Simulation summary

Q: What does r2SCAN+rVV10 give for the (100) face of Ba3OSb2 in Pbam (O-terminated, with Ba beneath, from the bulk band edges)?
A: The E_vac − E_CBM is 1.26 eV.

Q: What does r²SCAN give for a neutral Si vacancy in Rh2Si in Pnma (Si-rich)?
A: The defect formation energy (no ionic relaxation) is 3.87 eV and the Δμ_tot is 0.0 Bohr magnetons.